DFT results

When a surface W atom (bonded to 10 W, and to 2 C of the adsorbate; 0.1 Å above the adsorbate-free surface's top heavy atom) beside intact adsorbed Mo(C6H6)2 on bare (110)-oriented tungsten surface (θ = 0.88 nm⁻²) is calculated with r2SCAN on r2SCAN+rVV10 geometries (remark: partly dissociated, with a bond stretched by over 18%), the Bader charge of W (ground state) is 0.29 e and the Bader charge of W (with the core hole, counting its charge) is -0.31 e.